W5Ta3 (space group No. 119); rev-vdW-DF2; calculated Eg 0.00 eV
YPdP (space group P63/mmc), +1% biaxial strain in the (0001) plane; HISS; ΔE vs. the undeformed cell 3.809 meV atom⁻¹; mean in-plane stress σ∥ (positive = tensile) 3.187 GPa